Simulation summary

Calculations on gaseous SnFI (name: fluoroiodotin) with binary-encounter-Bethe (BEB) theory on Hartree-Fock orbitals with an ωB97M-V threshold (remark: this method missed its lab check) yield a maximum total ionisation cross section by electron impact of 9.79 Å².
Calculations on gaseous InHBr (name: bromohydridoindium) with binary-encounter-Bethe (BEB) theory on Hartree-Fock orbitals with an ωB97M-V threshold (remark: this method missed its lab check) yield a maximum total ionisation cross section by electron impact of 8.79 Å².
With binary-encounter-Bethe (BEB) theory on G0W0 levels//ωB97X-D3(BJ), we obtain for gaseous MoBr4 (name: molybdenum tetrabromide) (remark: not checked against measurements) a maximum total ionisation cross section by electron impact of 22.0 Å² and an electron ionization (EI) cross-section peak energy of 62 eV.
Calculations on gaseous SiF3I (name: trifluoroiodosilane) with binary-encounter-Bethe (BEB) theory on G0W0 levels//ωB97X-D3(BJ) (remark: this method missed its lab check) yield a maximum total ionisation cross section by electron impact of 10.1 Å².
With binary-encounter-Bethe (BEB) theory on Hartree-Fock orbitals with an ωB97M-V threshold, we obtain for gaseous Al(acac)3 (name: tris(acetylacetonato)aluminium) (remark: this method missed its lab check) a maximum total ionisation cross section by electron impact of 44.4 Å².
With binary-encounter-Bethe (BEB) theory on G0W0 levels//ωB97X-D3(BJ), we obtain for gaseous SiMe2(NEtMe) (name: (ethylmethylamido)dimethylsilicon) (remark: this method missed its lab check) a maximum total ionisation cross section by electron impact of 21.8 Å².
Calculations on gaseous SiCl3(hmds) (name: (bis(trimethylsilyl)amino)trichlorosilane) with binary-encounter-Bethe (BEB) theory on Hartree-Fock orbitals with an ωB97M-V threshold (remark: this method missed its lab check) yield a maximum total ionisation cross section by electron impact of 35.6 Å².
Calculations on gaseous BMe2(OSiH3) (name: dimethyl(siloxy)borane) with binary-encounter-Bethe (BEB) theory on Hartree-Fock orbitals with an ωB97M-V threshold (remark: this method missed its lab check) yield a maximum total ionisation cross section by electron impact of 12.7 Å².
Calculations on gaseous W(CO)5(py) (name: pentacarbonyl(pyridine)tungsten) with binary-encounter-Bethe (BEB) theory on G0W0 levels//ωB97X-D3(BJ) (remark: not checked against measurements) yield a maximum total ionisation cross section by electron impact of 35.2 Å² and an electron ionization (EI) cross-section peak energy of 80 eV.
With binary-encounter-Bethe (BEB) theory on G0W0 levels//ωB97X-D3(BJ), we obtain for gaseous AlMe3(py) (name: trimethyl(pyridine)aluminium) (remark: this method missed its lab check) a maximum total ionisation cross section by electron impact of 26.8 Å².
With binary-encounter-Bethe (BEB) theory on Hartree-Fock orbitals with an ωB97M-V threshold, we obtain for gaseous AlOF (name: fluorooxoaluminium) (remark: this method missed its lab check) a maximum total ionisation cross section by electron impact of 5.44 Å².